Simulation summary

formula	case	functional	remark	result
hexafluorobutadiene adsorbed on bare wurtzite ZnO(10-10)	coverage 0.75 per nm², intact	r2SCAN+rVV10	not checked against measurements; a bond of the surface opens	adsorption energy E_ads (negative = exothermic) -2.29 eV
XeF₂/GaN(101̄0) adsorption system with a bare substrate	coverage 1.01 per nm², intact	rev-vdW-DF2//r2SCAN+rVV10	not checked against measurements; at best metastable, as a reacted form is lower in r2SCAN+rVV10	adsorption energy E_ads (negative = exothermic) -0.90 eV
SiH₂Cl₂ on Si-terminated CoSi₂(111) with 1.3 iPr-amd nm⁻² preadsorbed	1.49 nm² cell, iPr-amd: N,N'-diisopropylacetamidinate	RPBE//rev-vdW-DF2	the same calculation in rev-vdW-DF2 missed its lab check on clean surfaces	E_ads (negative if bound) 0.25 eV
CH₂CO on Rh(100)	-	r2SCAN+rVV10//rev-vdW-DF2	the same calculation in rev-vdW-DF2 missed its lab check	E_ads (negative if bound) -2.63 eV; E_f [CH₄(g)/H₂O(g)/H₂(g) reference] 1.66 eV